According to a photodiode's simulation (drift-diffusion, with HSE06's gap and carriers and r2SCAN+rVV10's spectrum), AgMgGaSe3 (silver magnesium gallium selenide) [Cm] has a bandwidth × quantum efficiency of 0.00 GHz and a QE at 980 nm of 0.00 %.
At the a photodiode's simulation (drift-diffusion, with HSE06's gap and AMSET on r2SCAN's bands) level, Pb3MoO6 [C2/c] shows a bandwidth × quantum efficiency of 0.00 GHz.
According to a photodiode's simulation (drift-diffusion, with HSE06's gap and AMSET on r2SCAN's bands), PbBrCl [Pnma] has a bandwidth × quantum efficiency of 0.00 GHz and a QE at 355 nm of 0.00 %.
According to a photodiode's simulation (drift-diffusion, with HSE06's gap and AMSET on r2SCAN's bands), Zn3MoN4 [Pmn21] has a bandwidth × quantum efficiency of 0.00 GHz and a QE at 355 nm of 0.00 %.
According to a photodiode's simulation (drift-diffusion, with HSE06's gap and AMSET on r2SCAN's bands), CsPbBr3 (cesium lead bromide) [Pnma] has a bandwidth × quantum efficiency of 0.00 GHz and a QE at 670 nm of 0.00 %.
According to a photodiode's simulation (drift-diffusion, with HSE06's gap and AMSET on r2SCAN's bands), BaSF [C2/m] has a bandwidth × quantum efficiency of 0.00 GHz and a QE at 355 nm of 0.00 %.
According to a photodiode's simulation (drift-diffusion, with HSE06's gap and AMSET on r2SCAN's bands), CsInS2 (cesium indium sulfide) [C2/c] has a bandwidth × quantum efficiency of 0.00 GHz and a QE at 580 nm of 0.00 %.
According to a photodiode's simulation (drift-diffusion, with HSE06's gap and AMSET on r2SCAN's bands), InTeCl [P2_1/c] has a bandwidth × quantum efficiency of 0.00 GHz and a QE at 670 nm of 0.00 %.
At the a photodiode's simulation (drift-diffusion, with HSE06's gap and carriers and r2SCAN's spectrum) level, Ag2BeGeS4 [I-4] shows a bandwidth × quantum efficiency of 0.00 GHz.
At the a photodiode's simulation (drift-diffusion, with HSE06's gap and AMSET on r2SCAN's bands) level, Na2ZnGeO4 [Pc] shows a bandwidth × quantum efficiency of 0.00 GHz.
At the a photodiode's simulation (drift-diffusion, with HSE06's gap and AMSET on r2SCAN's bands) level, α-Y2Si2O7 [P-1] shows a bandwidth × quantum efficiency of 0.00 GHz and a QE at 193 nm of 0.00 %.
According to a photodiode's simulation (drift-diffusion, with HSE06's gap and carriers and r2SCAN+rVV10's spectrum), PtTeBr2 [P-1] has a bandwidth × quantum efficiency of 0.00 GHz.
At the a photodiode's simulation (drift-diffusion, with HSE06's gap and AMSET on r2SCAN's bands) level, NaAsS2 [P2_1/c] shows a bandwidth × quantum efficiency of 0.00 GHz and a QE at 670 nm of 0.00 %.
According to a photodiode's simulation (drift-diffusion, with HSE06's gap and carriers and r2SCAN's spectrum), Ag2BeSiSe4 [I-4] has a bandwidth × quantum efficiency of 0.00 GHz.
According to a photodiode's simulation (drift-diffusion, with HSE06's gap and AMSET on r2SCAN's bands), NH4CdCl3-type RbPbI3 has a bandwidth × quantum efficiency of 0.00 GHz and a QE at 670 nm of 0.00 %.
At the a photodiode's simulation (drift-diffusion, with HSE06's gap and carriers and r2SCAN+rVV10's spectrum) level, K2CeAg2S4 [C2/m] shows a bandwidth × quantum efficiency of 0.00 GHz and a QE at 850 nm of 0.00 %.